crystal  symmetry  method  result
U<sub>2</sub>Ti<sub>3</sub>Si<sub>4</sub>  P2<sub>1</sub>/c  DFT-r2SCAN  U 6d electron count per atom (filled states) 3.2; uranium 6d band centre (filled states only, Fermi level at zero) -2.83 eV; U 5f electron count per atom (filled states) 2.9; uranium 5f band centre (filled states only, Fermi level at zero) -0.69 eV; Ti 3d electron count per atom (filled states) 2.9; titanium 3d band centre (filled states only, Fermi level at zero) -1.51 eV
CuAg<sub>9</sub>  Cmmm  DFT-r2SCAN  ħω_p (intraband, unscreened) 8.91 eV; lowest principal unscreened plasma frequency 8.83 eV; lowest plasmon frequency 7.16 eV; plasmonic FOM (−Re ε/Im ε) at 633 nm 14; opaque-surface solar absorptance α<sub>sol</sub> 9 %; T<sub>lum</sub> (film thickness 10 nm) 60 %
La<sub>3</sub>Y<sub>2</sub>In<sub>3</sub>  Immm  DFT-r2SCAN  mean atoms-in-molecules (AIM) charge on La 1.11 e; mean atoms-in-molecules (AIM) charge on Y 0.68 e; mean atoms-in-molecules (AIM) charge on In -1.48 e
NaPbInCl6  P-31c  r²SCAN+rVV10  size of the Cl NMR quadrupolar coupling C<sub>Q</sub> 24.5 MHz; highest nuclear quadrupole resonance frequency of chlorine 12.8 MHz
MgGa<sub>4</sub>O<sub>7</sub>  C2/c  DFT-r2SCAN  splitting of the top two valence bands 0.02 eV
Y<sub>2</sub>MgMnC  P4/mmm  DFT-r2SCAN  ħω_p (intraband, unscreened) 2.15 eV; lowest principal unscreened plasma frequency 1.95 eV; lowest plasmon frequency 13.64 eV; opaque-surface solar absorptance α<sub>sol</sub> 50 %; T<sub>lum</sub> (film thickness 10 nm) 35 %; spectral extent of optical hyperbolicity 0.00 eV
Hf<sub>2</sub>Ta<sub>4</sub>C<sub>3</sub>P<sub>3</sub>  C2/c  DFT-r2SCAN  elastic stiffness constant C<sub>44</sub> 205 GPa; elastic stiffness constant C<sub>55</sub> 205 GPa; elastic stiffness constant C<sub>66</sub> 134 GPa; elastic stiffness constant C<sub>15</sub> -0.8 GPa; elastic stiffness constant C<sub>25</sub> -0.6 GPa; elastic stiffness constant C<sub>35</sub> 0.0 GPa
Sr<sub>2</sub>CaRh<sub>4</sub>Sb<sub>3</sub>  P-4m2  DFT-r2SCAN  ε<sub>2</sub> at 3 eV excluding the intraband (Drude) term 9.0; ε<sub>2</sub> at 5 eV excluding the intraband (Drude) term 6.1